DFT results

compound; symmetry; system; theory; remark; result
the gas-phase ion-pair formation e⁻ + C3H6 → CH3CCH2⁺ + H⁻ + e⁻; -; parent molecule: propene; B2GP-PLYP-D3(BJ)//ωB97X-D3(BJ); not checked against measurements; thermochemical threshold at 0 K 11.46 eV
SiClI2(ads) → SiClI(ads) + I(ads) on Si-terminated tetragonal WSi2(112); -; -; RPBE//rev-vdW-DF2; -; activation energy from the adsorbed reactant 0.29 eV
gas-phase reaction SiH3(Me-amd) → SiH3 + Me-amd; -; Me-amd: N,N'-dimethylacetamidinato; a collision-limit estimate on ωB97M-V//PBE0-D3(BJ); not checked against measurements; "upper limit of log10 k∞ (k∞ in s⁻¹) at 200 °C -23.9; upper limit of log10 k∞ (k∞ in s⁻¹) at 300 °C -16.5; upper limit of log10 k∞ (k∞ in s⁻¹) at 400 °C -11.2"
gas-phase reaction Nb(OiPr)5 + H2O → Nb(OH)(OiPr)4 + iPrOH; -; -; r²SCAN-D4//PBE0-D3(BJ); not checked against measurements; ΔrH(298 K) 7.6 kJ/mol
an O vacancy in amorphous In-Ga-Zn oxide (In:Ga:Zn = 3:2:1); -; 174-atom sample no. 8; r²SCAN + transition-state theory; "a learned potential made the glass; not checked against measurements"; "log₁₀ D_eff (cm² s⁻¹) at 100 °C, accounting for trapping in charge state 0, with the Fermi level at the conduction-band minimum -19.0; log₁₀ D_eff (cm² s⁻¹) at 200 °C, accounting for trapping in charge state 0, with the Fermi level at the conduction-band minimum -15.3; log₁₀ D_eff (cm² s⁻¹) at 300 °C, accounting for trapping in charge state 0, with the Fermi level at the conduction-band minimum -12.9; log₁₀ D_eff (cm² s⁻¹) at 400 °C, accounting for trapping in charge state 0, with the Fermi level at the conduction-band minimum -11.4"
gaseous Te(OH); -; name: hydroxotellurium; ωB97M-V without VV10//ωB97X-D3(BJ); not checked against measurements; rotationally averaged electronic polarisability in the static limit 6.66 Å3
formation of CH3* and SiI2* from SiI2CH3* on (10-11)-oriented hexagonal MoSi2 with a terminating Si layer; -; -; RPBE//rev-vdW-DF2; the surface itself rearranges; activation energy from the adsorbed reactant 1.57 eV
Au on Se's site in free-standing monolayer 1T-PtSe2; -; -; rev-vdW-DF2; such values missed their lab check; "ε(+/0) − Ev 0.72 eV; Ec − ε(+/0) 0.58 eV; vacuum-aligned ε(+1/0) -5.14 eV; ε(0/-) − Ev 1.45 eV; Ec − ε(0/-) -0.15 eV; vacuum-aligned ε(0/-1) -4.41 eV"
process AsF2Cl(g) + e⁻ → AsF2(g) + Cl⁺(g) + 2e⁻; -; -; ωB97M-V//ωB97X-D3(BJ); not checked against measurements; thermochemical threshold at 0 K 16.46 eV
clean (111) surface of rhodium; -; Cl atom (bonded to Si) of intact adsorbed SiCl4, 1.01 nm⁻² coverage; r²SCAN+rVV10; at best metastable, as a reacted form is lower; "Cl-Si bond distance 2.02 angstrom; height above the topmost non-hydrogen atom of the adsorbate-free surface 5.5 angstrom"
wurtzite Al0.500Ga0.500N, 180° domain wall, (11-20) wall plane; -; armchair IDB, one random alloy configuration, 240 sites; r²SCAN+rVV10; not checked against measurements; "areal energy density of the domain wall 355 mJ/m²; average activation energy per unit wall area for moving a flat domain wall by one step 330 mJ/m²"
elementary step SiF2N(CH3)2* → N(CH3)2* + SiF2* on Ni-terminated δ-phase Ni2Si(100) (b < a < c setting); -; -; RPBE//rev-vdW-DF2; not checked against measurements; reaction energy with each species adsorbed separately 0.76 eV
a-SiO2/a-InGaZnO4 stack; -; "O vacancy with added F (charge +1; 1.3 Å into the amorphous InGaZnO4 from the interface; nearest its centre are F at 0.0 Å, Ga at 1.9 Å and In at 2.2 Å) in a stack"; PBEsol on HSE06 geometries; "atoms' shifts narrowly missed their lab check; one small model of the interface; includes a wider rearrangement of the stack"; "defect-induced initial-state Ga 2p core-level shift for one atom 1.9 Å from the defect center 0.55 eV; defect-induced initial-state In 3d core-level shift for one atom 2.2 Å from the defect center 0.43 eV; defect-induced ΔEB(O 1s) (initial state, one atom 2.8 Å from the defect center, lower of 2 distinct values there) -0.02 eV; defect-induced initial-state O 1s binding-energy shift for one atom 2.8 Å from the defect center (higher-valued of 2 site types at that distance) 0.23 eV; defect-induced ΔEB(O 1s) (initial state, one atom 2.9 Å from the defect center, lower of 2 distinct values there) 0.30 eV; defect-induced initial-state O 1s binding-energy shift for one atom 2.9 Å from the defect center (higher-valued of 2 site types at that distance) 0.82 eV"
polar orthorhombic (Pca21) HfO2 with Ca on 6.25% of the cation sites and compensating vacancies on 3.12% of the O sites; -; stress-free, one quasi-random Hf30Ca2O62 cell, lowest unconstrained path found for polarization reversal in 32 formula units; HSE06 on r²SCAN+rVV10 geometries; not checked against measurements; activation barrier for ferroelectric switching 36.7 meV per formula unit
the gas-phase reaction Zn(C2H5)Br → Zn(C2H5) + Br; -; -; RPBE//PBE0-D3(BJ); not checked against measurements; heat of reaction, ΔH, at 298 K 359.2 kJ/mol
gaseous TiI4; -; name: titanium tetraiodide; ωB97M-V//ωB97X-D3(BJ); "not checked against measurements; unsure, as CCSD(T) disagrees"; EA (adiabatic) 3.53 eV
gas-phase reaction Te(OiPr)2 → TeH(OiPr) + Me2CO; -; -; r²SCAN-D4//PBE0-D3(BJ); not checked against measurements; one-step enthalpy of the transition state relative to the reactants at 298 K 160.9 kJ/mol
silicon; -; V_Si defect, global-minimum configuration found for each charge state; HSE06; "the spin is unsure; it may have changed its form"; "defect level (+1/0) above Ev with +2% biaxial strain in the (001) plane, in the energetically preferred orientation 0.031 eV; ε(+1/0) − E_VBM for the lowest-energy orientation under [110] uniaxial stress at +1% strain 0.117 eV"
layer of adsorbed CH3O on silicon-terminated Mo5Si3 (110); -; slab cell with a surface area of 1.01 nm²; rev-vdW-DF2; -; "Φ at 1.0 adsorbates per nm² 4.54 eV; average net Bader charge on each adsorbate at 1.0 nm^-2 -0.56 e; Φ at 2.0 adsorbates per nm² 4.25 eV; average net Bader charge on each adsorbate at 2.0 nm^-2 -0.56 e; Φ at 3.0 adsorbates per nm² 3.99 eV; average net Bader charge on each adsorbate at 3.0 nm^-2 -0.57 e"
wurtzite GaN with Er on 41.7% of the cation sites; -; stress-free, one quasi-random Ga28Er20N48 cell; r²SCAN+rVV10; -; "effective number of nearest neighbors of Ga 3.9; d_mean(Ga), bond length 1.978 angstrom; effective number of nearest neighbors of Er 4.0; d_mean(Er), bond length 2.213 angstrom; effective number of nearest neighbors of N 3.6; d_mean(N), bond length 2.042 angstrom"
pristine NiSi(010) in the Pnma setting with b as the smallest lattice parameter; -; C atom (bonded to O and 2 C, and to Si of the surface) of intact adsorbed hexafluoroacetylacetone (enol), 0.89 nm⁻² coverage; r²SCAN+rVV10; "the thin slab distorts; the surface is metastable, as it has a lower form"; "C-O bond distance 1.49 angstrom; shortest C–C bond 1.50 angstrom; longest C–C bond length 1.53 angstrom; adsorbate–surface C–Si bond length 2.08 angstrom; height above the topmost non-hydrogen atom of the adsorbate-free surface 1.7 angstrom"
a shorted capacitor of wurtzite GaN (0001) between WSi2(110) electrodes; -; 8 cation planes thick, tetragonal WSi2 strained to fit the film, abrupt single-domain model; LDA on r²SCAN+rVV10 geometries; "not checked against measurements; the electrode is strained by up to 6.1%; an electrode reconstructed"; internal electric field along the film normal (positive along the polarization) 4.6 MV/cm
hafnium silicate; I41/amd, No. 141; migration of the H interstitial, path: the lowest for long-range travel, charge -1; HSE06; not checked against measurements; "migration energy 0.44 eV; migration volume (positive if pressure raises the barrier) -0.7 Å3; strain derivative of the migration barrier for biaxial strain in the (001) plane (tensile positive) -8 meV/%; dE_m/dε (uniaxial stress ∥ [100], tensile ε > 0) -4 meV/%"
α-quartz SiO2(10-10) with 7.6 vicinal silanols per nm²; -; etch step (*O)3Si(OH) + HF(g) → (*O)3SiF + H2O(g) (HF replacing OH, with a neighbouring group of the surface as the proton's relay), A_cell = 1.31 nm²; HSE06-D3(BJ)//r²SCAN+rVV10 with a ωB97M-V cluster correction; not checked against measurements; "E_ads = E(surface + reactant) − E(surface) − E(reactant) -0.63 eV; ΣE(isolated products) − ΣE(isolated reactants) -0.02 eV; adsorbed product complex energy with respect to the isolated reactants -0.37 eV; desorption energy of the gas-phase product 0.35 eV"
vacancy-containing HfO2, antipolar o-phase (Pbca), 3.12% of O lattice sites unoccupied without compensation; -; relaxed lattice, Hf32O62 simulation cell; HSE06 on r²SCAN+rVV10 geometries; not checked against measurements; calculated band gap (counting any defect levels) 2.26 eV
amorphous InGaZnO4 of low density (5.53 g/cm³); -; "O atom (bonded to 3 In and 1 Zn; 3.64 Å from the defect) at an O vacancy (charge 0; the missing O was bonded to 2 In and 1 Ga; nearest metals Ga at 1.8 Å, In at 1.8 Å, In at 2.7 Å, Ga at 2.9 Å and Zn at 3.3 Å)"; r2SCAN; "not checked against measurements; a learned potential made the glass; with the core hole its sign may differ"; "initial-state O 1s core-level binding energy shift relative to the O average in the defect-free film -0.51 eV; initial-state O 1s core-level binding energy shift relative to the same atom in the defect-free structure 0.00 eV"
hexagonal lanthanum oxide; -; Mo_i defect, μi = μi(pure element) for every species; r²SCAN with HSE06 band edges; "a lower state may be missing; not checked against measurements"; "formation energy ΔEf with the Fermi level at the center of the bandgap 2.94 eV; most stable charge state with the Fermi level at midgap 3 e"
hydrogenated amorphous silicon carbide (a-SiC:H, 42 at.% H, Si40C44H60 cell); -; reaction Si-CH3 + HCl → Si-Cl + CH4 of one molecule with one Si-CH3 bond, averaged over 3 representative bonds; PBE0-D3(BJ) on r²SCAN+rVV10 geometries; "the same calculation in r2SCAN+rVV10 missed its lab check on reaction energies; the glass is a bond-switching model"; reaction energy (relative to the gas-phase molecule and pristine glass, by-product in the gas phase, negative if exothermic) -1.25 eV
ligand redistribution HfCl4(g) + AlH(CH3)2(g) → HfHCl3(g) + Al(CH3)2Cl(g); -; -; collision-limit rate theory on r²SCAN-D4//ωB97X-D3(BJ); "not checked against measurements; no saddle was found, and the real rate may be far lower"; "upper bound on log10(k∞/cm³ molecule⁻¹ s⁻¹) at 100 °C -12.8; upper bound on log10(k∞/cm³ molecule⁻¹ s⁻¹) at 200 °C -11.9; upper bound on log10(k∞/cm³ molecule⁻¹ s⁻¹) at 300 °C -11.3; upper bound on log10(k∞/cm³ molecule⁻¹ s⁻¹) at 400 °C -10.9"
the gas-phase dissociative ionization e⁻ + WOI → WI + O⁺ + 2 e⁻; -; -; B2GP-PLYP-D3(BJ)//ωB97X-D3(BJ); not checked against measurements; thermochemical threshold at 0 K 21.35 eV
Ti2CN; I41/amd, No. 141; Al_C defect, alloy with ordered site occupancies; PBEsol on r²SCAN geometries; not checked against measurements; solution energy of Al relative to bulk Al and diamond 6.02 eV
In-Ga-Zn oxide (amorphous, 5:1:3 metal atomic ratio); -; "O atom (bonded to 3 In and 1 Zn; 2.62 Å from the defect) at an O vacancy holding one H (charge -1; as H on metal; the missing O was bonded to 3 In and 1 Zn; nearest metals In at 1.7 Å, Zn at 2.1 Å, In at 2.5 Å, In at 2.6 Å and In at 3.4 Å)"; LAK on r²SCAN geometries; "such values missed their lab check; a learned potential made the glass; it may ionize in a larger cell; metals trap two of the electrons, and in HSE06 such forms are almost never as stable as charge +1"; ¹⁷O QCC (C_Q) 1.84 MHz